- orthorhombic La5 Pt1 Sb2 in Pbam: r2SCAN+rVV10 mean Bader charge (La) 1.19 e, mean Bader charge (Pt) -2.33 e, mean Bader charge (Sb) -1.81 e
- Ba2Pt4InBi3 in P-4m2: r2SCAN+rVV10 mean Bader charge (Ba) 1.31 e, mean Bader charge (Pt) -1.03 e, mean Bader charge (In) 0.52 e, mean Bader charge (Bi) 0.33 e
- rhombohedral Pt4 Rh1 in R-3m: r2SCAN meta-GGA mean Bader charge (Rh) 0.20 e, mean Bader charge (Pt) -0.05 e
- orthorhombic Na2 O6 Pb1 Te1 in Pnn2: r2SCAN meta-GGA mean Bader charge (Na) 0.88 e, mean Bader charge (Pb) 2.16 e, mean Bader charge (Te) 3.39 e, mean Bader charge (O) -1.22 e
- trigonal Bi1 Cd1 Cl6 Tl1 in P-31c: r2SCAN+rVV10 mean Bader charge (Tl) 0.79 e, mean Bader charge (Bi) 1.76 e, mean Bader charge (Cd) 1.23 e, mean Bader charge (Cl) -0.63 e
- trigonal O6 Si1 Te1 Zn1 in P-31c: r2SCAN meta-GGA mean Bader charge (Zn) 1.47 e, mean Bader charge (Si) 3.32 e, mean Bader charge (Te) 3.46 e, mean Bader charge (O) -1.37 e
- monoclinic Cr2 S9 V4 in C2/c: r2SCAN meta-GGA mean Bader charge (Cr) 1.39 e, mean Bader charge (V) 1.52 e, mean Bader charge (S) -0.98 e
- tetragonal Ag6 Ga1 Mg2 in P4<sub>2</sub>/mnm: r2SCAN meta-GGA mean Bader charge (Mg) 1.58 e, mean Bader charge (Ag) -0.53 e, mean Bader charge (Ga) 0.02 e